Computed values

Q: What does r2SCAN+rVV10 give for the reaction Ru(cymene)(chd) → Ru(cymene)* + chd* (Ru(cymene)(chd) = (1,3-cyclohexadiene)(p-cymene)ruthenium) at a full inhibitor layer of bis(dimethylamino)dimethylsilane (bound by SiMe2(NMe2)2 → SiC4H12N* + C2H6N*; 1.1 per nm²) on bare TiN(100) (1.78 nm² cell) (remark: not checked against measurements; an unconfirmed saddle; other bonds change too)?
A: The transition-state energy (relative to the separated reactants) is 1.35 eV and the activation barrier (from the adsorbed state) is 2.19 eV.

Task: estimate the r2SCAN+rVV10 result for the reaction [C4H9S]* + Ru(C6H6)(chd) → [C4H9S]Ru(C6H6)* + chd (Ru(C6H6)(chd) = (benzene)(1,3-cyclohexadiene)ruthenium) at a full inhibitor layer of butanethiol (bound by BuSH → C4H9S* + ½ H2; 6.1 per nm²), less one molecule per cell, on clean (111) facet of Cu (surface cell area 1.48 nm²) (remark: not checked against measurements; from a constrained structure, not a true saddle; its electronic state is in doubt).
Answer: transition-state energy (relative to the separated reactants) 3.71 eV and activation barrier (from the adsorbed state) 4.32 eV

Task: estimate the r2SCAN+rVV10 result for the reaction AlEt3 → AlEt2* + Et* (AlEt3 = triethylaluminium) at a full inhibitor layer of aniline (bound by aniline → C6H6N* + ½ H2; 2.7 per nm²), less one molecule per cell, on clean (110) facet of W (surface cell area 1.48 nm²) (remark: not checked against measurements).
Answer: transition-state energy (relative to the separated reactants) -1.74 eV, activation barrier (from the adsorbed state) 0.37 eV, shift of the transition-state energy by the inhibitor (inhibited less uninhibited surface, each at its best site) 0.98 eV and reaction energy (from the separated reactants to the adsorbed products) -2.24 eV

Task: estimate the HSE06-D3(BJ)//r2SCAN+rVV10 result for the reaction O-H* + Ru(EtCp)2 → O-Ru(EtCp)* + EtCpH (Ru(EtCp)2 = bis(ethylcyclopentadienyl)ruthenium) at a full inhibitor layer of (dimethylamino)dimethyl(3,3,3-trifluoropropyl)silane (bound by SiMe2(C2H4CF3)(NMe2) + H* → SiC5H10F3* + C2H7N; 2.1 per nm²), less one molecule per cell, on amorphous SiO2 with 4.1 OH per nm² (1.45 nm² cell) (remark: not checked against measurements; from a constrained structure, not a true saddle; one patch of a glass that a learned potential made; the slab has a lower form).
Answer: transition-state energy (relative to the separated reactants) 1.61 eV and activation barrier (from the adsorbed state) 2.81 eV